DFT results

triclinic Au1 Cl1 O3 S1 [P-1, #2] / r²SCAN+rVV10 / calculated smallest valence-to-conduction band separation at the same k-point: 1.32 eV
rhombohedral cadmium orthosilicate (Cd2SiO4) [R-3, #148], (11-20) slab / r2SCAN meta-GGA / surface energy: 0.79 J/m²
orthorhombic lanthanum vanadite / r²SCAN+U+rVV10 / maximum local magnetic moment: 1.49 Bohr magnetons / saturation magnetic polarisation Js: 0.00 T / energetic preference for ferromagnetism over the lowest-lying alternative ordering: -25 meV per magnetic atom [experimental value: ordered moment 1.2 μB (for V)]
monoclinic Ba1 Bi2 Pd3(2 0 1) slab [C2/m, #12] / r2SCAN meta-GGA / surface energy: 0.75 J/m²
tetragonal Al1 Pd1 Y2 [P4/mmm, #123] / r2SCAN meta-GGA / E_f: -0.66 eV per atom
BiTaO4 [P-1] / r2SCAN meta-GGA / optical dielectric constant: 5.61 / lowest optical phonon frequency at Γ: 46 1/cm / wavenumber of the highest vibrational mode at the Brillouin zone center with TO–LO splitting: 910 1/cm
monoclinic Cu1 Hg2 In1 Se4 [Cm, #8] / r²SCAN+rVV10 / atomic volume: 26.5 Å^3/atom
orthorhombic O7 Si2 Sr1 Ti1 [Cmcm, #63] / r2SCAN meta-GGA / E_f: -3.22 eV per atom
trigonal Ba1 Ge1 O6 Te1 [P312, #149] / r2SCAN meta-GGA / theoretical density: 5.45 g/cm3 / E_hull (compound itself excluded from the hull): -58 meV per atom / E_coh: 4.75 eV per atom
Fe8PdGa7Te8O48 [C2] / HSE06 hybrid DFT (remark: the magnetic order is undecided) / maximum local magnetic moment: 4.13 Bohr magnetons / saturation magnetic polarisation Js: 0.14 T / energetic preference for ferromagnetism over the lowest-lying alternative ordering: -9 meV per magnetic atom
hexagonal Ca1 Hg1 Pb1 [P63/mmc, #194] / r²SCAN+rVV10 / E_f: -0.43 eV per atom
monoclinic Pd3 Te4 [C2/m, #12] / r²SCAN+rVV10 / E_f: -0.35 eV per atom
tetragonal Ag6 Ca1 Ga2 [P4/mmm, #123] / r2SCAN meta-GGA / rigidity modulus: 25 GPa / modulus of elasticity in tension: 69 GPa
monoclinic C4 Ti5 V1 [C2/m, #12], Zn_i defect / r2SCAN meta-GGA / insertion voltage for a single Zn atom: -1.39 V / ΔV on adding one Zn atom: 16.7 Å³ / change in total magnetization of the cell upon insertion of one Zn atom: 0.00 Bohr magnetons
monoclinic Ca1 Rh3 [C2/m, #12] / r2SCAN meta-GGA / atomic volume: 17.2 Å^3/atom
orthorhombic Pd2 Th1 Y1 [Pmc21, #26] / r2SCAN meta-GGA / total magnetic moment per atom: 0.00 μB/atom
orthorhombic bismuth cobaltite (BiCoO3) [Pnma, #62], (1 0 0) slab / r²SCAN+U / ΔE_H* (anion site): -1.94 eV
MnTaO4 [P-1], neutral Ta vacancy, Ta-rich / r2SCAN meta-GGA / formation energy: 11.19 eV
monoclinic Ba2 La1 O6 Ru1 [C2/m, #12] / the RPA on the spins' coupling (on r²SCAN+U's orbitals) / FM stabilisation energy in the random-phase approximation (RPA): -27 meV per magnetic atom
orthorhombic Ir2 Li1 Pr2 [Immm, #71], V_Pr^{0} defect / DFT (PBEsol) (remark: 4f moments left out) / vacancy-induced change in total magnetic moment: 0.00 Bohr magnetons
rhombohedral Co6 Nb5 Ta2 [R-3m, #166], Ti as a dilute alloying solute / r2SCAN meta-GGA / ΔH_sol(Ti on Nb site): -0.51 eV / enthalpy of solution of Ti substituting for Nb at the solubility limit: 0.08 eV / misfit volume of substitutional titanium on the niobium sublattice: -3.0 Å³
monoclinic Ag2 S3 Sn1 Te1 Zn1(0 1 0) slab [Cm, #8] / the study of adsorption in HSE06 (starting from r²SCAN+rVV10's structures) / energy of adsorption of CO from the Heyd–Scuseria–Ernzerhof (HSE06) functional: -0.24 eV
triclinic Co1 Ni7 Si8 [P-1, #2] / r2SCAN meta-GGA / Fermi velocity (RMS average): 5.23 10⁵ m/s / a-axis plasma energy ħω_p: 3.62 eV / ħω_p,b: 3.66 eV / unscreened plasma frequency along c: 4.03 eV
orthorhombic Ge2 N3 Na1 [Cmc21, #36] / the study of doping limits (r²SCAN+rVV10, against HSE06's band edges) / E_CBM − E_pin for n-type doping: -0.28 eV / lowest Fermi level attainable by p-type doping, referenced to the VBM: 0.93 eV